r2SCAN on HSE06 geometries predicts that S on O's site next to Sn on Hf's site in monoclinic HfO2 [P21/c] (charge +1, spin 1/2, on the O site with 3 Hf at a mean 2.08 Å, about C1 symmetry, nucleus: O with 4 Hf at 2.15 to 2.24 Å, 2.84 Å from the atom with the most spin) (remark: this charge is never the stable one) has a quadrupole coupling eQVzz/h of ¹⁷O of -0.64 MHz and a net spin on the atom (in its Voronoi cell) of 0.045 electrons.
DFT-HSE06 predicts that fluorine replacing oxygen next to fluorine replacing oxygen in alpha-Al2O3 (charge -1, spin 1/2, about C1 symmetry, nucleus: O with 4 Al at 1.80 to 2.06 Å, 2.97 Å from the atom with the most spin) (remark: this charge is never the stable one; the sign means little, as η is near 1) has a quadrupole coupling eQVzz/h of ¹⁷O of 2.34 MHz and a field-gradient asymmetry η of 0.95.